AlGa5N6 in R3, -0.8% equibiaxial strain in (0001)
functional: PET-OMat-S (machine-learned potential)
strain energy: 1.992 meV/atom
average in-plane stress (tensile positive): -3.429 GPa

Sn4AuPd6Ag in C2/m, -1% equibiaxial strain in (001)
functional: PET-OMAD-S (machine-learned potential)
strain energy: 0.729 meV/atom
average in-plane stress (tensile positive): -0.684 GPa

CrVO4-type PVO4 in Cmcm, -2.25% biaxial strain parallel to (001), zero out-of-plane strain
functional: r²SCAN
remark: doubtful
strain energy: 13.14 meV/atom

In3Pd5 in Pbam, +1% biaxial strain parallel to (010), zero out-of-plane strain
functional: PET-OMat-S (machine-learned potential)
strain energy: 2.829 meV/atom
average in-plane stress (tensile positive): 2.546 GPa

PX-phase TiPbO3, +3% equibiaxial strain in (001)
functional: PET-OMat-S (machine-learned potential)
strain energy: 5.346 meV/atom
average in-plane stress (tensile positive): 1.774 GPa

h-BN in P6_3/mmc, uniaxial [11-20] strain of +1.6%, laterally clamped
functional: rev-vdW-DF2
strain energy: 6.004 meV/atom
uniaxial stress (tension positive): 13.54 GPa

wurtzite InN, +3% equibiaxial strain in (0001)
functional: PBE
strain energy: 19.53 meV/atom
average in-plane stress (tensile positive): 6.377 GPa

YSc5In2N8 in R3m, +4.5% uniaxial strain along [11-20], other dimensions held
functional: r²SCAN
remark: doubtful
strain energy: 27.57 meV/atom

SnSi3O8 in C2/m, -2% strain applied along the [010] axis
functional: PET-OMat-S (machine-learned potential)
strain energy: 5.643 meV/atom
uniaxial stress (tension positive): -10.06 GPa

BiLa4Sb3 in Pm-3m, -0.75% strain applied along the [001] axis
functional: PBE
strain energy: 0.769 meV/atom
uniaxial stress (tension positive): -0.874 GPa

Cu8Ni3Co in Pm-3m, -1.2% equibiaxial strain in (110)
functional: EAM (force field)
strain energy: -2.563 meV/atom
average in-plane stress (tensile positive): 1.658 GPa

Ti2S3O in Amm2, uniaxial [010] strain of +1.6%, laterally clamped
functional: r²SCAN
remark: doubtful: it includes the strain energy of another functional's geometry
strain energy: -2.418 meV/atom